We ran rev-vdW-DF2 on the band of the C-O stretch of CO bonded to Al (mixed with the C-O stretch of CO bonded to Mo; one mode per cell) at the reacting site after the step Mo(CO)6 → Mo(CO)5* + CO* on pristine Al(111) (supercell cross-section 1.1 nm²) (remark: such values missed their lab check in r2SCAN+rVV10; the product may have lower forms) and found that its harmonic vibrational frequency is 1983 cm⁻¹.

We ran HSE06 on the polar Pca2₁ phase of ZrO2 with 12.5 cat.% Sc and 6.25 cat.% Mo (no applied stress, random alloy modelled by one Zr26Sc4Mo2O64 SQS, single-domain, axis convention: 1 the longest axis, 3 parallel to P on the fluorite-referenced branch) (remark: not checked against measurements) and found that its elastic stiffness C44 is 72 GPa, its elastic stiffness C55 is 47 GPa and its elastic stiffness C66 is 92 GPa.

When the reaction Br(g) → Br(surface) on initially bare Rh(100), after adsorbing 13.9 Br per nm² (1.15 nm² cell) is calculated with rev-vdW-DF2//r²SCAN+rVV10 (remark: r2SCAN+rVV10 missed its lab check; a rebuilt layer, which a real surface needn't reach; its electronic state is in doubt), the ΔE_r averaged over coverage from 0 to this value is -2.48 eV.

We ran ωB97M-V/SMD//B3LYP-D4 on the second transition state in the aqueous cleavage of the Si-Si bond of SiH(OSiH3)2-SiH3 (a cluster model of silicon's native oxide) by OH⁻ with N(CH3)4⁺ (3 further explicit waters, etchant at 1 mol/L, its parts already together, associative path; at this point: Si-Si breaks) and found that its Wiberg bond index of the Si–Si bond to the leaving group is 0.38, its intrinsic atomic orbital partial charge on the central silicon atom is 1.51 e and its IAO atomic charge on the departing Si atom is -0.16 e.

When polar orthorhombic (Pca21) ZrO2 with Ho on 6.25% of the cation sites and compensating vacancies on 1.56% of the O sites (stress-free, one quasi-random Zr30Ho2O63 cell, uniform polarization reversal through the tetragonal structure) is calculated with HSE06 on r²SCAN+rVV10 geometries (remark: not checked against measurements), the energy barrier for polarization reversal is 31.0 meV per formula unit.

We ran RPBE on Ge3N4 (space group P63/m, hexagonal) (β-Si3N4 prototype, stretched along [0001] with all other strains free to relax) and found that its true axial stress σ_t under 15% tensile strain is 29.5 GPa, its true axial stress σ_t under 17.5% tensile strain is 30.7 GPa, its true axial stress σ_t under 20% tensile strain is 31.1 GPa, its true axial stress σ_t under 22.5% tensile strain is 31.1 GPa, its true axial stress σ_t under 25% tensile strain is 30.9 GPa and its true axial stress σ_t under 27.5% tensile strain is 28.2 GPa.

When amorphous indium gallium zinc oxide (In:Ga:Zn = 2:1:2 in atomic ratio) with interstitial oxygen (site mean) is calculated with HSE06 (remark: a learned potential made the glass; not checked against measurements; it may sooner change its charge at most sites; a lower hop is often missed), the lowest single-hop barrier (charge 0, the O-O bond passes to another pair of O) is 1.43 eV.

We ran LAK ΔSCF on r²SCAN geometries on an O atom (neighbours Zn at 1.88 Å (which has 3 O), Zn at 1.88 Å (3 O), Zn at 1.99 Å (3 O), In at 2.28 Å (5 O); 2.93 Å from the defect) at an O vacancy holding one H (charge +1; as H on metal; the missing O was bonded to 1 Ga and 2 Zn; nearest metals Ga at 1.9 Å, Zn at 1.9 Å, Zn at 2.5 Å, Ga at 3.3 Å and Zn at 3.4 Å) in a-InGaZnO (In:Ga:Zn = 1:1:2) (remark: not checked against measurements; a learned potential made the glass; without the cell's charged background, about 0.2 eV higher per unit of positive charge) and found that its O 1s core-level binding energy shift relative to the O average in the defect-free film is 0.71 eV.

When the etch step *RuF3 + *F → RuF4(g) (the Ru is an adatom, and takes F from the terrace) on RuAl(110) with 4.0 F per square nanometre adsorbed on its terrace (1.00 nm^2 surface supercell) is calculated with rev-vdW-DF2//r²SCAN+rVV10 (remark: not checked against measurements; a structure isn't fully relaxed; its electronic state is in doubt; r2SCAN+rVV10's magnetism here may be an artefact), the reaction energy to the adsorbed product in its lowest form found is 0.09 eV.

When an O atom (bonded to 1 In and 2 Zn; 2.47 Å from the defect) at interstitial H (charge -1; as H on metal; nearest metals Zn at 1.6 Å, Zn at 1.7 Å, In at 3.0 Å, Zn at 3.0 Å and In at 3.1 Å) in amorphous In-Zn oxide (In:Zn = 1:3) is calculated with LAK on r²SCAN geometries (remark: such values missed their lab check; a learned potential made the glass; the structure isn't a minimum in HSE06; usually not the lowest form at this charge), the oxygen-17 quadrupolar coupling C_Q is 5.14 MHz.

When Mg on Al's site next to interstitial H in theta-Al2O3 (space group C2/m) (charge +1, spin 1/2, on the Al site with 6 O at a mean 1.93 Å, about C1 symmetry, nucleus: O with 2 Al at 1.73 Å and 1 Mg at 1.94 Å, 2.82 Å from the atom with the most spin) is calculated with r²SCAN on HSE06 geometries (remark: HSE06, which gave the structure, may spread the hole too far), the C_Q(¹⁷O) is 2.75 MHz and the spin density integrated over the atom's Voronoi cell is 0.044 electrons.

We ran LAK on r²SCAN geometries on an O atom (neighbours Ga at 1.89 Å (which has 4 O), Zn at 1.99 Å (4 O), Zn at 2.00 Å (4 O), Zn at 2.05 Å (4 O); 3.89 Å from the defect) at an O vacancy holding one H (charge +1; as H on metal; the missing O was bonded to 1 Ga and 3 Zn; nearest metals Ga at 1.8 Å, Zn at 2.3 Å, Zn at 2.4 Å, Zn at 2.5 Å and Zn at 3.6 Å) in amorphous gallium zinc oxide with an atomic Ga:Zn ratio of 1:2 (remark: such values missed their lab check; a learned potential made the glass) and found that its oxygen-17 quadrupolar coupling C_Q is -1.99 MHz and its EFG tensor asymmetry is 0.06.

We ran r²SCAN+rVV10 on the band of the antisymmetric Ga-N stretch of N bonded to three Ga and Hf (mixed with the symmetric Hf-N stretch of N bonded to three Ga and Hf; the highest in wavenumber of 3 such; one mode per cell) at the reacting site after the step Hf(NMe2)4 → Hf(NMe2)3* + NMe2* on bare GaN(10-10) surface (supercell cross-section 1.0 nm²) (remark: not checked against measurements; the product may have lower forms) and found that its integrated IR absorption intensity per cell, polarised along the surface normal is 36 km/mol.

When an O atom (neighbours Ga at 1.83 Å (which has 4 O), Ga at 1.95 Å (5 O), In at 2.07 Å (4 O); 2.74 Å from the defect) at an O vacancy (charge +2; the missing O was bonded to 1 In and 2 Ga; nearest metals Ga at 2.2 Å, Ga at 2.4 Å, Ga at 2.8 Å, Ga at 2.8 Å and In at 2.9 Å) in amorphous In-Ga oxide (In:Ga = 1:5) is calculated with r²SCAN ΔSCF (remark: not checked against measurements; a learned potential made the glass; without the cell's charged background, about 0.2 eV higher per unit of positive charge), the O 1s core-level binding energy shift relative to the O average in the defect-free film is 0.43 eV.

When Sn diffusing by the vacancy mechanism in Nb2N (space group P-31m, trigonal) (substitutional on the Nb site, paired with V_Nb) is calculated with PBEsol on r²SCAN geometries (remark: not checked against measurements; activation energies built on it missed their lab check), the activation energy for migration within the (001) plane is 3.56 eV, the upper bound on the barrier to 3D long-range migration, E_m is 3.90 eV and the energy of the highest solute–vacancy exchange transition state above the lowest-energy solute–vacancy pair is 1.09 eV.

We ran r²SCAN on r²SCAN+rVV10 geometries on a free-standing (0001) film of 7 cation layers cut from wurtzite (P63mc) AlN (2×2 cell, with 3 × (OH⁻ added on the positive face and H⁺ added on the negative face), doped with 1 Sc for Al per 33 Å² cell, dopants in the outermost cation layer at the polarization's negative face) (remark: the same calculation in r2SCAN+rVV10 missed its lab check) and found that its segregation energy relative to the film centre, negative if favourable is 0.123 eV per Sc.

We ran r²SCAN+rVV10 on the reaction N-Ta(NtBu)(NEt2)2* + NH3 + NH3 → N-Ta(NtBu)(NH2)(NEt2)* + HNEt2 + NH3 (co-reactant's ligand exchange; following N-H* + Ta(NtBu)(NEt2)3 → N-Ta(NtBu)(NEt2)2* + HNEt2; the grafted Ta is bonded to one NH of the surface) on β-Si3N4(0001) with 6.0 NH2 and 6.0 NH per nm² (1.50 nm² cell) (remark: this method missed its lab check on barriers) and found that its E_act (adsorbed reactants → TS) is 1.19 eV, its E_TS relative to the separated reactants is 0.34 eV and its ΔE‡_rev (adsorbed products → TS) is 0.61 eV.

When an ordered alloy with manganese at a site fraction x = 1/8 on the gallium sublattice of GaAs (space group F-43m, cubic) (Ga7MnAs8 (F-43m), uncharged cell, pure shear stress on (111) along [11-2], other stresses zero) is calculated with r2SCAN, the normal strain ε_n across the shear plane at γ = 35.9% is -1.0 %, the normal strain ε_n across the shear plane at γ = 36.8% is -1.0 % and the normal strain ε_n across the shear plane at γ = 38.5% is -1.0 %.

When a Cl atom (bonded to Mo, and to Ti of the surface) of intact adsorbed MoO2Cl2 on TiO2(001) (anatase, hydroxylated, terminal OH at 4.7 nm⁻²) (adsorbate coverage of 0.78 per nm²) is calculated with PBEsol ΔSCF on r²SCAN+rVV10 geometries (remark: its lab check passed, but had no case like this; the real surface's full reconstruction is left out), the Cl 2p3/2 core-level binding energy (CLBE, from the surface's pre-adsorption vacuum level, aligned to one measured peak) is 204.60 eV.

We ran HSE06+D3(BJ) on an Hf2=O• dangling bond near the a-HfO2/1L MoS2 interface (1.2 Å into the amorphous HfO2 from interface 1, total charge 0, reaction: O-H → bare O + H on a nearby anion) (remark: one path at one site in one model; not checked against measurements) and found that its barrier for the forward reaction is 0.85 eV.

We ran PBEsol on HSE06 geometries on a complex of an Y-on-Al substitution and the Al vacancy in AlN (charge 0, spin 3/2, about Cs symmetry, nucleus: Al with 4 N at 1.87 to 1.89 Å, 1.89 Å from the atom with the most spin, mean of 2 alike) (remark: the isotropic part lacks core polarization) and found that its isotropic component of the aluminum-27 hyperfine interaction is -6.92 MHz and its b(²⁷Al) = (A_∥ − A_iso)/2 is 0.39 MHz.

We ran ωB97M-V/SMD//B3LYP-D4 on the reaction of the SiGe oxide model cluster Ge(OH)F2-OSiH3 with HF and H3O⁺ in water that breaks the Ge–O bond (3 extra explicit H2O, [preassociated etchant] = 1 M, associative mechanism) (remark: this method missed its lab check) and found that its ΔG‡(25 °C, largest rise from reactants or any earlier minimum) is 42.7 kJ/mol and its log10 of the pseudo-first-order Eyring rate constant per bond in s⁻¹ at 25 °C and 1 mol/L preassociated etchant is 5.3.

We ran rev-vdW-DF2 on the reaction Co(CO)3(NO)* → Co(CO)2(NO)* + CO* on Si-terminated CoSi2(111) precovered with 8.1 H per nm² (1.12 nm² cell) (remark: this method missed its lab check on clean surfaces' barriers; the layer rearranges into a lower form than its reference; counts from the reactant's rearranged layer; the top may be too high, as its layer is in a higher form than the reactant's) and found that its transition-state energy relative to the adsorbed reactant is 0.62 eV.

We ran PBEsol on diffusion of interstitial C in AlAs (path: the lowest for long-range travel, charge -2) (remark: a rival form or path lies close; not checked against measurements) and found that its volume of migration, defined as +∂E_m/∂p is 7.3 Å³, its dE_m/dε for in-plane biaxial strain, (001) plane (ε > 0 in tension, min. over orientations) is -43 meV/%, its maximum ∂E_m/∂ε_biax over orientations, (001) plane, tensile strain positive is -25 meV/%, its (∂E_m/∂ε)_min over orientations, uniaxial stress along [110], tension positive is -31 meV/% and its highest change in migration barrier per unit tensile strain over all orientations, uniaxial stress along [110] is -4 meV/%.

We ran DD-r²SCAN on a Hf-on-Ga substitution in CuAu-I ordered InGaAs2 (ordered alloy, lowest-energy configuration for each charge state) (remark: not checked against measurements) and found that its minimum principal component of the elastic dipole tensor, charge state +1, Fermi level at the valence band maximum (positive for expansion) is 2.6 eV, its second-largest principal value of the elastic dipole tensor P_ij at q = +1 with the Fermi level at the valence band edge (positive sign for expansion) is 6.7 eV and its largest principal value of the elastic dipole tensor in charge state +1 with the Fermi level at the VBM (positive for lattice expansion) is 6.7 eV.

We ran rev-vdW-DF2 on N2 adsorbed on CH2CHCH2-precovered Ru(0001) with 2.9 CH2CHCH2 per nm² (cell cross-section 1.02 nm^2) and found that its total net Bader charge summed over the adsorbate atoms is -0.35 e, its adsorption-induced work function change is 0.26 eV and its upper end of the adsorbate's harmonic vibrational spectrum is 2051 cm⁻¹.

We ran PBE0-D3(BJ)//ωB97X-D3(BJ) on an intermediate of the gas-phase ligand exchange Sc(Me-amd)Cp2 + AlCl3 → Sc(Me-amd)CpCl + AlCpCl2 (singlet, with both the old and the new bonds; Me-amd: N,N'-dimethylacetamidinate) (remark: not checked against measurements) and found that its 298 K enthalpy referenced to the isolated reactants is -96.7 kJ/mol.

When a metal with a share of the trapped electrons at an O vacancy (charge 0) in a-InGaZnO (In:Ga:Zn = 3:1:2) is calculated with LAK ΔSCF on r²SCAN geometries (remark: not checked against measurements; a learned potential made the glass; some sites include a lasting rearrangement of the glass), the Ga 2p BE shift vs. the defect-free film's Ga mean (average of 6 Ga sites) is -0.36 eV, the lowest Ga 2p binding energy shift among 6 Ga sites with respect to the Ga average in the defect-free film is -0.58 eV, the XPS binding-energy shift of Ga 2p from the gallium average in the defect-free film (highest value among 6 sites where the probed atom is Ga) is -0.14 eV and the 1σ spread of the Ga 2p core-level binding-energy shift over 6 sites where that atom is Ga is 0.20 eV.

We ran RPBE//r²SCAN+rVV10 on the etch step (*Si)SiF3 + Br(g) → *Si• + SiBrF3(g) (Br• breaking the last Si-Si back bond; once the site has reacted with 2 F2) on Si(111) covered by 1 ML F (one per top Si atom) (1.15 nm^2 surface supercell) (remark: r2SCAN+rVV10 missed its lab check on barriers; an adsorbed atom starts beneath the surface; semilocal DFT tends to lower or remove radicals' barriers; without the halogen atom's spin-orbit coupling) and found that its TS energy relative to separated reactants is 0.46 eV.

When zinc-blende-type GaN alloyed with Cr at a cation fraction of 25% (zero pressure, one Ga36Cr12N48 SQS) is calculated with HSE06 on r²SCAN+rVV10 geometries (remark: not checked against measurements; a structure has almost no gap, so the k-mesh may be too coarse), the energy relative to the wurtzite phase is 3.1 meV per formula unit.

We ran r²SCAN+rVV10 on Nb_3 cluster on monolayer MoTe2 (most stable configuration found, no reaction with the surface) (remark: this method missed its lab check) and found that its energy per metal atom referenced to the bulk phase of the metal is 3.16 eV and its binding energy per atom relative to free atoms (positive = bound) is 3.60 eV.

We ran PBE0-D3(BJ)//ωB97X-D3(BJ) on the gas-phase DEA reaction WF5(NiPr2) + e⁻ → WF4(NiPr2) + F⁻ (remark: not checked against measurements) and found that its thermochemical reaction threshold ΔE(0 K) is 1.12 eV.